- α-AlF3(11-20), ligand transfer F* + SiHCl(CH3)2 → Cl* + SiHF(CH3)2, which hands Cl to a top Al atom (originally bonded to 5 F), 1.39 nm² cell: RPBE//r2SCAN+rVV10 (remark: not checked against measurements; the ligand ends on another atom) ΔE_reaction, most strongly bound state found to noninteracting products 0.57 eV
- dissociation of adsorbed CH₃CH(CH₃)OH into adsorbed CH₃CH(CH₂)OH and H on Cl-precovered Ru(0001) (5.9 Cl atoms per nm²), slab cell with a surface area of 1.02 nm²: rev-vdW-DF2 C-H bond length in the transition state (breaking bond) 1.58 Å, imaginary frequency of the transition state (magnitude, rigid slab) 923 1/cm, transition-state net Bader charge of the adsorbate -0.08 e, zero-point vibrational energy correction to the forward reaction barrier -0.17 eV